{"compound": "(100)-oriented NiS2 surface", "space_group": "Pnnm", "system": "slab thickness = 18.1 Å", "method": "HSE06", "E_vac − EF [eV]": 5.22}
{"compound": "B1 ZnO", "system": "Na substituting for Zn, site fraction 1/27", "method": "mBEEF", "remark": "doubtful", "net spin magnetization integrated over the cell [Bohr magnetons]": 0.999}
{"compound": "ScTiO", "space_group": "P4/nmm", "method": "MS0", "remark": "doubtful: it includes the strain energy of another functional's geometry", "ΔEf [eV per atom]": -2.04}
{"compound": "(101)-oriented La3W2N6 surface", "space_group": "I4/mmm", "system": "slab thickness = 3.9 Å", "method": "PBEsol", "mean density of states in a window of roughly ±0.2 eV centred on EF [states/eV per atom]": 0.502}
{"compound": "(100)-oriented La2Mn2O3Se2 surface", "space_group": "I4/mmm", "system": "slab thickness = 8.1 Å", "method": "WC", "remark": "not the ground state", "E_vac − EF [eV]": 3.12}
{"compound": "Cs2Li3At5", "space_group": "C2/m", "method": "PET-MAD-S 1.6 (machine-learned potential)", "remark": "doubtful: it relaxed to a cell whose proportions differ from the given one's by over 8%", "bulk modulus K [GPa]": 9}
{"compound": "B2 NiMn", "space_group": "Pm-3m", "system": "Cd substituting for Mn, 1 in 16", "method": "r2SCAN", "mean density of states in a window of roughly ±0.4 eV centred on EF [states/eV per atom]": 0.462, "near-EF spin polarization [%]": -33.47, "net spin magnetization integrated over the cell [Bohr magnetons]": 71.99, "maximum local spin moment [Bohr magnetons]": 3.882}
{"compound": "HfTa3Pt4Si4", "space_group": "Pm", "method": "PET-OMAD-S (machine-learned potential)", "Voigt–Reuss–Hill shear modulus [GPa]": 77.13, "aggregate Young's modulus Y (VRH) [GPa]": 206.2, "maximum zone-centre phonon frequency ω_max of the modelled cell [cm-1]": 402.7, "alloy formation enthalpy from the Pnma parent compounds HfPtSi and TaPtSi [meV/atom]": 0.772, "Poisson's ratio (Voigt–Reuss–Hill average)": 0.337, "longitudinal sound speed in the polycrystalline material [km/s]": 4.601}
{"compound": "Ti3Te5", "space_group": "P-1", "system": "neutral Te monovacancy (site 3 of 5), supercell of 32 atoms", "method": "r2SCAN", "mean density of states in a window of roughly ±0.4 eV centred on EF [states/eV per atom]": 0.775}
{"compound": "Hf2TiSiO8", "space_group": "I-4m2", "system": "Sc substituting for Ti, 1 in 4", "method": "MS1", "remark": "doubtful: it includes the strain energy of another functional's geometry", "substitutional energy [eV]": 2.90}
{"compound": "CsPbInBrCl5", "space_group": "P1", "method": "HSE06", "remark": "doubtful: it includes the strain energy of another functional's geometry", "alloy formation enthalpy from the P312 parent compounds CsPbInCl6 and CsPbInBr6 [meV/atom]": -0.009}
{"compound": "(010)-oriented Sr5SnSe6 surface", "space_group": "C2/m", "system": "slab thickness = 19.6 Å", "method": "TM", "E_vac − E_CBM [eV]": 1.79}
{"compound": "In2SbSe", "space_group": "P4/mmm", "method": "LDA", "remark": "doubtful: it includes the strain energy of another functional's geometry", "ΔEf [eV per atom]": -0.27}
{"compound": "(001)-oriented NaMoF6 surface", "space_group": "Fm-3m", "system": "slab thickness = 8.3 Å", "method": "optB88-vdW", "remark": "doubtful: it includes the strain energy of another functional's geometry", "surface energy γ [J/m^2]": 0.18}
{"compound": "Sn3Si8C3", "space_group": "Cm", "system": "Bi substituting for Sn (site 2 of 3), 1 in 9", "method": "PBEsol", "lattice parameter a [Å]": 5.954, "cell length b [Å]": 3.441, "unit-cell edge length c [Å]": 24.71, "avg. dopant–NN distance [Å]": 2.687, "relative change in volume per atom [%]": 1.274}
{"compound": "SrAuCuGe2", "space_group": "I-4m2", "method": "PBEsol", "ΔEf [eV per atom]": -0.46}